DFT results

- 6H-SiC, initial structure: P63mc: PBEsol energy relative to the R3m phase -0.81 meV atom⁻¹